First-principles data

Within r2SCAN+rVV10, the reaction Hf(OtBu)4 → Hf(OtBu)3* + OtBu* (opening one of the surface's Si-N bonds; Hf(OtBu)4 = tetrakis(tert-butoxo)hafnium) on amorphous Si3N4 bearing 4.3 fluorine atoms and 4.3 NH groups per square nanometer (cell footprint 1.16 nm²) (remark: its edge-sharing tetrahedra may be unusually reactive; one patch of a glass that a learned potential made; the slab has a lower form) is found to have a length of the new Hf-N bond in the product of 2.07 Å and a length of the new O-Si bond in the product of 1.63 Å.
Within r2SCAN+rVV10, the reaction N-H* + Hf(OtBu)4 → N-Hf(OtBu)3* + tBuOH (Hf(OtBu)4 = tetrakis(tert-butoxo)hafnium) on TiN(111) surface with 1 ML of NH at the lattice positions of the next N layer (cell footprint 1.47 nm²) is found to have a length of the new Hf-N bond in the product of 2.32 Å.